## the reaction MoO2Br2* → MoO2Br* + Br* on Mo(110) precovered with 7.1 NH per nm², 1.12 nm² cell
r²SCAN+rVV10//rev-vdW-DF2 results
remark: the same calculation in rev-vdW-DF2 missed its lab check on clean surfaces' barriers; the layer has a lower arrangement that the search missed; the layer rearranges into a higher form than its reference, and a lower one may exist; the search may have missed a lower arrangement of the layer
saddle-point energy with respect to the gaseous reactant: -4.77 eV
TS energy shift, covered minus clean surface, gas-referenced: 0.98 eV